Simulation summary

Task: estimate the N12 result for tetragonal CuPdAgTa (P4/nmm).
Answer: calculated E_gap 0.00 eV